DFT results

| compound | symmetry | theory | incompressibility [GPa] |
|---|---|---|---|
| MgHfTiO5 | Amm2 | PBEsol | 161 |
| Li6O2ClI | P4/mmm | PBE | 48 |